With hybrid DFT (HSE06), we obtain for the (11-20) surface of K4ZnSb2 [R-3m] (11.9 Å film) an electron affinity of 2.14 eV. Calculations on a slab model of the (001) surface of LaBiO4 (around 10 Å in thickness, indices relative to the ordered structure's axes, outermost O exchanged for Se) with HISS yield an ionization potential (IP) of 6.65 eV.